{"compound": "NiCoMnV", "space_group": "Pmmm, No. 47", "method": "DFT-PBEsol", "remark": "doubtful", "orbital magnetic moment of the most magnetic element [μB]": 0.014, "Hill-averaged shear modulus GH [GPa]": 124.1, "Young's modulus (Voigt–Reuss–Hill average) [GPa]": 314.2, "Poisson's ratio from the Hill-averaged bulk and shear moduli": 0.266, "longitudinal acoustic velocity (polycrystalline average) [km s⁻¹]": 6.744, "vt (polycrystal) [km s⁻¹]": 3.806}